Simulation summary

DFT (PBEsol) predicts that the (11-20) surface plane of TlLuPo<sub>2</sub> in R-3m, no. 166 (slab thickness = 4.4 Å) has a calculated energy gap of 1.60 eV.

HSE06 hybrid DFT predicts that the (11-20) surface of GaAl2N2P in P3m1 (6.7 Å film) has a calculated energy gap of 1.86 eV.

HSE06 hybrid DFT gives the (11-20) surface plane of In<sub>5</sub>NP<sub>2</sub>Sb<sub>2</sub> in R3m, no. 160 (slab thickness = 6.3 Å) (remark: doubtful: the cells may differ in a second way, such as a distortion that only some of them made, so their differences needn't come from the stated change) a calculated energy gap of 1.07 eV.

DFT (PBEsol) predicts that RuAsSe in P2<sub>1</sub>/c, no. 14 has a calculated energy gap of 0.70 eV.

HSE06 hybrid DFT predicts that PtSn<sub>2</sub>Ti<sub>6</sub> in P-62m, no. 189 has a calculated energy gap of 0.00 eV.

optB86b-vdW gives Al<sub>5</sub>Cu<sub>2</sub>Ag<sub>2</sub>Ni in Cm, no. 8 a calculated energy gap of 0.00 eV.

HSE06 hybrid DFT predicts that the (010) surface plane of AlGa<sub>2</sub>P<sub>2</sub>Sb in Imm2, no. 44 (slab thickness = 12.0 Å) has a calculated energy gap of 0.93 eV.

HSE06+D3(BJ) predicts that 2H-VSe<sub>2</sub> in P6<sub>3</sub>/mmc, no. 194 (remark: doubtful) has a calculated energy gap of 0.20 eV.

HSE06 hybrid DFT gives the (10-10) surface plane of AlPd<sub>6</sub>La<sub>2</sub> in P-3m1, no. 164 (slab thickness = 5.0 Å) a calculated energy gap of 0.00 eV.

optPBE-vdW gives the (110) surface plane of HgAg<sub>2</sub>GeS<sub>2</sub>Se<sub>2</sub> in Fmm2, no. 42 (slab thickness = 11.5 Å) a calculated energy gap of 0.86 eV.

HISS predicts that SnTa<sub>2</sub>Se<sub>4</sub> in Imm2, no. 44 has a calculated energy gap of 0.00 eV.

HISS gives Zn<sub>4</sub>AuPt<sub>3</sub> in P4/mmm, no. 123 a calculated energy gap of 0.00 eV.

HSE06 hybrid DFT gives the (10-10) surface of Y3Sb2S in P-3m1 (7.2 Å film) a calculated energy gap of 0.00 eV.

HSEsol predicts that RhAsTe in P2<sub>1</sub>3, no. 198 has a calculated energy gap of 1.01 eV.

vdW-DF3-opt2 predicts that the (100) surface plane of Zn<sub>5</sub>Au<sub>2</sub>Ca in Immm, no. 71 (slab thickness = 9.5 Å) has a calculated energy gap of 0.00 eV.

BEEF-vdW gives the (001) surface plane of SnTi<sub>2</sub> in I4/mmm, no. 139 (slab thickness = 9.0 Å) a calculated energy gap of 0.00 eV.

HSE06 hybrid DFT gives Ru<sub>2</sub>BaO<sub>6</sub> in P-31m, no. 162 a calculated energy gap of 0.00 eV.

HISS gives Co<sub>5</sub>MoTi<sub>6</sub> in Cmmm, no. 65 a calculated energy gap of 0.00 eV.

DFT (PBEsol) predicts that the (11-20) surface of Ti4InC2P in P-6m2 (7.8 Å film) has a calculated energy gap of 0.00 eV.

sX-LDA predicts that PbIn<sub>2</sub>HgCl<sub>4</sub> in C2/m, no. 12 has a calculated energy gap of 1.57 eV.

DD-PBE0 gives Mg<sub>2</sub>Cd<sub>2</sub>SSe<sub>3</sub> in Cm, no. 8 a calculated energy gap of 2.34 eV.

HSE06 hybrid DFT gives the (10-11) surface plane of BiCaBaBr in R-3m, no. 166 (slab thickness = 13.5 Å) a calculated energy gap of 2.11 eV.

HSE06 hybrid DFT predicts that GaYF<sub>6</sub> in Fm-3m, no. 225 has a calculated energy gap of 9.00 eV.

PBEsol+DMFT predicts that a (11-20) film of LiCrSe2 (about 7 Å thick ({110} on the underlying cubic axes), with Na for the outermost Li) has a calculated energy gap of 0.00 eV.